r2SCAN+U gives orthorhombic Cr₁₀O₁₅Sr (#64) a density ρ of 5.16 g/cc and a signed distance to the hull of all other phases (positive above) of 65 meV per atom.